* CaBaS2 in R-3m, (11-20) slab, 6.3 Å slab: PBEsol ionization energy 3.71 eV
* antimony arsenide in R3m, (11-20) slab, 10.1 Å slab: r2SCAN+D4 ionization energy 4.82 eV